First-principles data

Q: What does DFT (LDA) give for polar o-HfO2 with 75% of the cations replaced by Zr (σ = 0, Zr24Hf8O64 SQS (one configuration), monodomain, direction 1 = longest axis, direction 3 = +P defined from the fluorite structure) (remark: not checked against measurements)?
A: The piezoelectric constant d33 is -3.2 pm/V, the piezoelectric constant d31 is -0.9 pm/V, the piezoelectric constant d32 is -2.6 pm/V, the piezoelectric constant d15 is -1.9 pm/V, the piezoelectric constant d24 is 8.5 pm/V and the piezoelectric constant d33,f of a clamped film (along c) is -4.45 pm/V.

Task: estimate the r2SCAN+rVV10 result for B-doped wurtzite GaN with B on 16.7% of cation sites (0 GPa, Ga40B8N48 quasirandom supercell, single configuration, one polar domain) (remark: this method missed its lab check; functionals disagree widely).
Answer: piezoelectric constant d33 0.4 pm/V and piezoelectric constant d33,f of a clamped film (along c) -0.06 pm/V

Task: estimate the r2SCAN+rVV10 result for wurtzite Al0.75Sc0.25N co-doped with Ca (8.33% of cation sites) and Hf (8.33% of cation sites) (0 GPa, Al28Sc12Hf4Ca4N48 quasirandom supercell, single configuration, one polar domain) (remark: this method missed its lab check).
Answer: piezoelectric constant d33 27.8 pm/V, piezoelectric constant d31 -10.3 pm/V, piezoelectric constant d15 -2.9 pm/V and piezoelectric constant d33,f of a clamped film (along c) 13.74 pm/V

Task: estimate the DFT (LDA) result for wurtzite Al0.67Sc0.33N co-doped with Ca (8.33% of cation sites) and Hf (8.33% of cation sites) (0 GPa, Al24Sc16Hf4Ca4N48 quasirandom supercell, single configuration, one polar domain) (remark: the same calculation in r2SCAN+rVV10 missed its lab check; uncertain, as one strain is very soft; functionals disagree widely).
Answer: piezoelectric constant d33 336.3 pm/V

Task: estimate the DFT-PBEsol result for wurtzite ZnO with Be on 41.7% of the cation sites (stress-free, one quasi-random Zn28Be20O48 cell, single domain) (remark: the same calculation in r2SCAN+rVV10 missed its lab check).
Answer: piezoelectric constant d33 5.5 pm/V, piezoelectric constant d31 -3.0 pm/V, piezoelectric constant d15 -6.0 pm/V and piezoelectric constant d33,f of a clamped film (along c) 3.01 pm/V

Q: What does r2SCAN+rVV10 give for polar orthorhombic (Pca21) ZrO2 with Y on 6.25% of the cation sites, Si on 3.12% of the cation sites and compensating vacancies on 1.56% of the O sites (stress-free, one quasi-random Zr29Y2SiO63 cell, single domain, axis 1 the long one and 3 along the polarization as counted from fluorite) (remark: not checked against measurements; functionals disagree widely)?
A: The piezoelectric constant d33 is -0.8 pm/V and the piezoelectric constant d33,f of a clamped film (along c) is -1.82 pm/V.

Q: What does DFT-HSE06 give for wurtzite GaN with Sr on 25% of the cation sites and Hf on 25% of the cation sites (stress-free, one quasi-random Ga24Sr12Hf12N48 cell, single domain) (remark: the same calculation in r2SCAN+rVV10 missed its lab check; uncertain, as one strain is very soft)?
A: The piezoelectric constant d33 is 16.5 pm/V, the piezoelectric constant d31 is -6.4 pm/V and the piezoelectric constant d15 is -4.4 pm/V.

Task: estimate the DFT-PBEsol result for wurtzite GaN with Sc on 4.17% of the cation sites (stress-free, one quasi-random Ga46Sc2N48 cell, single domain) (remark: the same calculation in r2SCAN+rVV10 missed its lab check).
Answer: piezoelectric constant d33 3.2 pm/V, piezoelectric constant d31 -1.6 pm/V, piezoelectric constant d15 -3.3 pm/V and piezoelectric constant d33,f of a clamped film (along c) 2.31 pm/V

Task: estimate the DFT-HSE06 result for wurtzite GaN co-doped with Ca (33.3% of cation sites) and Ta (16.7% of cation sites) (0 GPa, Ga24Ca16Ta8N48 quasirandom supercell, single configuration, one polar domain) (remark: the same calculation in r2SCAN+rVV10 missed its lab check; uncertain, as one strain is very soft; functionals disagree widely).
Answer: piezoelectric constant d33 1.8 pm/V

Task: estimate the DFT-r2SCAN result for Pca2₁ ZrO2 with 3.12% Zn on cation sites, compensated by vacancies on 1.56% of O sites (σ = 0, Zr31ZnO63 SQS (one configuration), monodomain, direction 1 = longest axis, direction 3 = +P defined from the fluorite structure) (remark: not checked against measurements).
Answer: piezoelectric constant d33 -1.4 pm/V, piezoelectric constant d31 -4.0 pm/V, piezoelectric constant d32 -3.3 pm/V, piezoelectric constant d15 -3.6 pm/V, piezoelectric constant d24 8.8 pm/V and piezoelectric constant d33,f of a clamped film (along c) -3.52 pm/V

Task: estimate the DFT-HSE06 result for Yb-doped wurtzite AlN with Yb on 33.3% of cation sites (0 GPa, Al32Yb16N48 quasirandom supercell, single configuration, one polar domain) (remark: the same calculation in r2SCAN+rVV10 missed its lab check).
Answer: piezoelectric constant d33 17.8 pm/V, piezoelectric constant d31 -7.3 pm/V, piezoelectric constant d15 -3.8 pm/V and piezoelectric constant d33,f of a clamped film (along c) 9.71 pm/V

Task: estimate the DFT (LDA) result for wurtzite AlN co-doped with Sr (12.5% of cation sites) and Sn (12.5% of cation sites) (0 GPa, Al36Sr6Sn6N48 quasirandom supercell, single configuration, one polar domain) (remark: the same calculation in r2SCAN+rVV10 missed its lab check).
Answer: piezoelectric constant d33 6.6 pm/V, piezoelectric constant d31 -3.0 pm/V, piezoelectric constant d15 -5.2 pm/V and piezoelectric constant d33,f of a clamped film (along c) 4.37 pm/V

Q: What does r2SCAN+rVV10 give for polar o-ZrO2 with 12.5% of the cations replaced by Te (σ = 0, Zr28Te4O64 SQS (one configuration), monodomain, direction 1 = longest axis, direction 3 = +P defined from the fluorite structure) (remark: not checked against measurements)?
A: The piezoelectric constant d33 is -0.8 pm/V, the piezoelectric constant d31 is -3.5 pm/V, the piezoelectric constant d32 is -1.8 pm/V, the piezoelectric constant d15 is -5.5 pm/V, the piezoelectric constant d24 is 8.8 pm/V and the piezoelectric constant d33,f of a clamped film (along c) is -2.55 pm/V.

Q: What does DFT-r2SCAN give for aluminum- and gadolinium-doped Pca2_1 Hf0.5Zr0.5O2 with the two dopants on 6.25% and 6.25% of the cation sites respectively and 3.12% of the O sites vacant for charge compensation (σ = 0, Hf14Zr14Al2Gd2O62 SQS (one configuration), monodomain, direction 1 = longest axis, direction 3 = +P defined from the fluorite structure) (remark: not checked against measurements; uncertain, as one strain is very soft; functionals disagree widely)?
A: The piezoelectric constant d33 is -5.3 pm/V.

Task: estimate the DFT-r2SCAN result for yttrium- and titanium-doped Pca2_1 Hf0.5Zr0.5O2 with the two dopants on 12.5% and 6.25% of the cation sites respectively and 3.12% of the O sites vacant for charge compensation (σ = 0, Hf13Zr13Y4Ti2O62 SQS (one configuration), monodomain, direction 1 = longest axis, direction 3 = +P defined from the fluorite structure) (remark: not checked against measurements).
Answer: piezoelectric constant d33 -0.8 pm/V, piezoelectric constant d31 -1.7 pm/V, piezoelectric constant d32 -0.9 pm/V, piezoelectric constant d15 -0.3 pm/V, piezoelectric constant d24 10.7 pm/V and piezoelectric constant d33,f of a clamped film (along c) -1.50 pm/V

Task: estimate the DFT-PBEsol result for wurtzite Al0.75Sc0.25N doped with Zr (12.5% of cation sites), charge-compensated by cation vacancies (4.17% of cation sites) (0 GPa, Al28Sc12Zr6N48 quasirandom supercell, single configuration, one polar domain) (remark: the same calculation in r2SCAN+rVV10 missed its lab check).
Answer: piezoelectric constant d33 36.6 pm/V, piezoelectric constant d31 -12.3 pm/V, piezoelectric constant d15 -1.7 pm/V and piezoelectric constant d33,f of a clamped film (along c) 18.88 pm/V